Computed values

- orthorhombic HfNi₂Ga (Immm): SevenNet-l3i5 (machine-learned potential) highest Γ-point phonon frequency of the simulation cell 169.1 1/cm
- Mg3ZnO4 (P4/mmm): RPA@r2SCAN energy difference ΔE with respect to the Pm-3m phase -3.09 meV per atom
- trigonal CsSnSbBr₆ (P312): DFT-PBEsol electron effective mass 0.64 m_0
- tetragonal CaCu₂In (P4/mmm): DFT-PBEsol lowest optical-branch frequency at the BZ center (negative for an imaginary mode) 13.46 1/cm